Calculated properties

HSE06 gives a neutral Al vacancy (site 2 of 5) in TiAl [P3m1] (40-atom cell, Al-rich) (remark: doubtful: it includes the strain energy of another functional's geometry) a ΔEf of 0.93 eV.

r2SCAN+D4+SOC gives a neutral Al-on-In antisite (site 4 of 4) in In4AlPSb4 [Cm] (30-atom cell, from the pure elements) (remark: doubtful: it includes the strain energy of another functional's geometry) a ΔEf of -0.03 eV.

LDA predicts that a neutral Hf-on-Pd antisite (site 1 of 4) in HfPd9Sn2 [P4/mmm] (24-atom cell, from the pure elements) (remark: doubtful: it includes the strain energy of another functional's geometry) has a ΔEf of 1.45 eV.

HSE06 predicts that a neutral Ga interstitial in Ga3AlSb4 [P-4m2] (32-atom cell, from the pure elements) (remark: doubtful: it includes the strain energy of another functional's geometry) has a ΔEf of 2.21 eV.